Calculated properties

- NaClO3 (P213): DFT (r2SCAN) sodium electric field gradient (Vzz) -0.34 ×10²¹ V/m², Na quadrupolar asymmetry parameter ηQ 0.00, magnitude of e²qQ/h at the Na site 0.861 MHz, highest NQR transition frequency for Na 0.430 MHz, chlorine electric field gradient (Vzz) -29.6 ×10²¹ V/m², Cl quadrupolar asymmetry parameter ηQ 0.00